Simulation summary

crystal	case	theory	remark	isotropic ¹⁴N hyperfine coupling a [MHz]	axial ¹⁴N hyperfine coupling b (A∥ = a + 2b) [MHz]
AlN	nearest-neighbor Li$_{\mathrm{Al}}$–B$_{\mathrm{Al}}$ pair, charge -1, spin 1/2, about C1 symmetry, nucleus: N with 4 Al at 1.88 to 1.90 Å, 2.93 Å from the atom with the most spin	r2SCAN on HSE06 geometries	in a test radical the isotropic part was over 25% off the all-electron value	2.37	1.55